MS-PBEl run on CrMgCl6 (R-3) finished: net spin moment = 0.25 μB/atom
DFT-r2SCAN run on In3Ge (I4/mmm), on the lattice of In3Sn (remark: doubtful) finished: N(E) within ~0.2 eV of EF = 0.471 states/eV per atom
PET-OMAD-S (machine-learned potential) run on Cd3BeTe4 (Cm) finished: bulk elastic modulus = 43 GPa
HISS+SOC run on CuCdSb2 (Amm2), in the AuCuSb2 lattice finished: theoretical Eg = 0.00 eV
r2SCAN+SOC run on Ag2BaAs2 (I4/mmm), in the BaAg2Si2 lattice finished: N(E) within ~0.2 eV of EF = 0.254 states/eV per atom
HSEsol run on L12-ordered Pd3Co finished: theoretical Eg = 0.00 eV
optB86b-vdW run on Al2Mg2S3Te2 (P-3m1), -0.8% biaxial strain parallel to (0001) finished: theoretical Eg = 2.03 eV
CAM-B3LYP run on KNa2TlBrCl3 (Pm) finished: theoretical smallest direct gap = 7.440 eV
DFT-HSE06 run on InAlGa2P4 (Cm) finished: theoretical Eg = 1.25 eV
r2SCAN+D3(BJ) run on WRb3O3F3 (R3) finished: V/N = 18.7 Å^3/atom
PET-OMat-S (machine-learned potential) run on NaRbSe (P4/nmm) finished: V/N = 32.1 Å^3/atom
DFT (LDA) run on Al2PdCuZr2 (C2/m) (remark: doubtful) finished: V/N = 15.9 Å^3/atom
DFT-r2SCAN run on Au3K2Cs (P4/mmm) (remark: without LO-TO splitting) finished: ω_max(Γ) = 141 1/cm
HSE06+BSE run on rubidium dichloroiodate (P63/mmc) finished: EB of the lowest-lying direct exciton = 2.796 eV
rVV10 run on Ti3Se3S2Te (P1) finished: V/N = 22.7 Å^3/atom
r2SCAN-L run on Ba4CaSe3S2 (Cm) (remark: doubtful: it includes the strain energy of another functional's geometry) finished: formation energy from the elements = -2.27 eV atom⁻¹